| Compound | Space group | System | Functional | Remark | σn (direct multiphonon, 300 K, q = +3) [cm²] |
|---|---|---|---|---|---|
| bixbyite In2O3 | Ia-3 | Mo on In's site next to interstitial H, on the In site with 6 O neighbours at a mean 2.19 Å, net spin 1 μB at charge +3 and 2 μB at charge +2 | DD-r²SCAN + one-dimensional multiphonon theory with HSE06 coupling | a lower electronic state was found; the pair isn't bound at some charges; from an extrapolated curve; such values missed their lab check badly, and real capture can be far faster | 1.1e-13 |